Computed values

monoclinic Mg4N6NbTa in C2 / optB88-vdW / formation energy per atom: -1.30 eV atom⁻¹
Ba2Sr2AsSbBr2 in P2/m / DFT-PBEsol / formation energy per atom: -1.58 eV atom⁻¹
Sn2OF2 in C2/m / mBEEF (remark: doubtful: it includes the strain energy of another functional's geometry) / formation energy per atom: -1.97 eV atom⁻¹
orthorhombic GaIn2N3 in Imm2 / PET-OMAD-S (machine-learned potential) / formation energy per atom: -0.18 eV atom⁻¹
tetragonal O4SiTi in I-4m2 / DFT (LDA) / formation energy per atom: -3.10 eV atom⁻¹
tetragonal AgAlTe2 in P-4m2 / rVV10 / formation energy per atom: -0.29 eV atom⁻¹
monoclinic AlY2Zn3 in Cm / DFT-HSE06 / formation energy per atom: -0.48 eV atom⁻¹
ZrAs in P63/mmc, started as NiAs type / MS1 / formation energy per atom: -1.16 eV atom⁻¹
Zr6CB5 in P4/mmm / DFT-PBEsol / formation energy per atom: -0.49 eV atom⁻¹
tetragonal AgCu2Ir in P4/mmm / DFT-HSE06 / formation energy per atom: 0.21 eV atom⁻¹
monoclinic HfIn4O8 in C2/m / optB86b-vdW (remark: doubtful: it includes the strain energy of another functional's geometry) / formation energy per atom: -2.12 eV atom⁻¹
C40 Ge2Ta / DFT (LDA) / formation energy per atom: -0.33 eV atom⁻¹
rhombohedral Al6GaP7 in R3m / PET-OMat-S (machine-learned potential) / formation energy per atom: -0.60 eV atom⁻¹
orthorhombic ordered Ta3Te0.5S1.5 in Amm2 / DFT-r2SCAN (remark: doubtful: it includes the strain energy of another functional's geometry) / formation energy per atom: -0.63 eV atom⁻¹
tetragonal GeSi3Ti4Zr4 in I4mm / PET-OMAD-S (machine-learned potential) / formation energy per atom: -0.84 eV atom⁻¹
trigonal CHf3N3Ti in P3m1 / PET-OMat-S (machine-learned potential) / formation energy per atom: -1.47 eV atom⁻¹